Computed values

Within PET-OMAD-S (machine-learned potential), ZrSn3S8 in R-3m is found to have a volume of 23 Å³ per atom.